Computed values

Crystal; Symmetry; Theory; Lattice constant a [Å]; Lattice constant c [Å]
Au2Mg4Sn; R-3m; r2SCAN; 4.637; 23.52